Calculated properties

compound  method  remark  result
copper gallium diselenide (110)/SiGe(110) heterostructure  r2SCAN+rVV10  not checked against measurements  valence offset (film less substrate) -0.34 eV; conduction offset (film less substrate) -0.45 eV
CdZnTe2(001) [zincblende (100)]/indium arsenide (100) heterostructure, fit 3  r2SCAN+rVV10  not checked against measurements  valence offset (film less substrate) 0.18 eV
orthorhombic barium titanate (100)/molybdenum diselenide (0001) heterostructure  r2SCAN+rVV10 with HSE06 band edges  -  valence offset (film less substrate) -1.73 eV; conduction offset (film less substrate) 0.40 eV
strontium oxide (100)/rhombohedral germanium telluride (11-20) heterostructure  r2SCAN+rVV10 with HSE06 band edges  this method missed its lab check  valence offset (film less substrate) -0.70 eV